DFT results

[r2SCAN+U] Rb2MoCl2F4 in C2/m: distance to the next valence band of its spin = 0.00 eV
[r2SCAN+U+rVV10] RbCuSbCl6 in P1: field gradient Vzz (Rb) = 2.04 ×10²¹ V/m², field gradient's asymmetry (Rb) = 0.97, quadrupole coupling size (Rb) = 6.59 MHz, highest NQR line (Rb) = 3.77 MHz, field gradient Vzz (Cu) = -13.2 ×10²¹ V/m², field gradient's asymmetry (Cu) = 0.11